HSE predicts that a Si-for-O substitution in wurtzite beryllium oxide [#186] (remark: this charge state isn't settled) has a displacement of the Si atom from the lattice site (charge +6) of 1.59 Å.